ordered AlTe0.5Se0.5 in R3m was studied in rev-vdW-DF2, where its hole conductivity effective mass (directional harmonic mean) equals 0.332 m_e, its Hill-averaged shear modulus GH equals 15.77 GPa, its Young's modulus E in the Hill approximation equals 39.41 GPa, its elastic stiffness coefficient c11 equals 78.74 GPa and its elastic stiffness coefficient c12 equals 20.33 GPa.
Tl2SCl6 in Immm was studied in HISS (remark: doubtful), where its hole conductivity effective mass (directional harmonic mean) equals 2.589 m_e.
ordered Cd0.5Zn0.5Se0.25S0.75 in C2 was studied in r2SCAN meta-GGA, where its hole conductivity effective mass (directional harmonic mean) equals 0.378 m_e.
Within r2SCAN meta-GGA, MgCd2HgS4 in I-42m is found to have a hole conductivity effective mass (directional harmonic mean) of 0.513 m_e.
ordered Zn0.25Cd0.75AlAsO in P1 was studied in BLYP, where its hole conductivity effective mass (directional harmonic mean) equals 0.602 m_e.
Within DFT (PBEsol), BaAg2SiS3Se in Cm is found to have a hole conductivity effective mass (directional harmonic mean) of 0.455 m_e.
CaMgSe2 in R-3m was studied in DFT (PBEsol), where its hole conductivity effective mass (directional harmonic mean) equals 0.383 m_e, its Hill-averaged shear modulus GH equals 36.01 GPa, its Young's modulus E in the Hill approximation equals 89.58 GPa, its elastic stiffness coefficient c11 equals 103.8 GPa and its elastic stiffness coefficient c12 equals 34.20 GPa.
Ag3SO4F in P-43m was studied in TM, where its hole conductivity effective mass (directional harmonic mean) equals 1.368 m_e.
Within SCAN+rVV10, BaCaB2O5 in C2 (remark: doubtful) is found to have a hole conductivity effective mass (directional harmonic mean) of 3.015 m_e.
Rb4ZnP2 in R-3m was studied in DFT (PBEsol), where its hole conductivity effective mass (directional harmonic mean) equals 1.759 m_e, its Hill-averaged shear modulus GH equals 7.64 GPa, its Young's modulus E in the Hill approximation equals 19.81 GPa, its elastic stiffness coefficient c11 equals 28.68 GPa and its elastic stiffness coefficient c12 equals 10.58 GPa.
Within PBEsol+D3(BJ), CsRbLi4I6 in C2/m is found to have a hole conductivity effective mass (directional harmonic mean) of 0.674 m_e.
Ba4Cl3FAt4 in I-42m was studied in r²SCAN+D3(BJ), where its hole conductivity effective mass (directional harmonic mean) equals 0.877 m_e.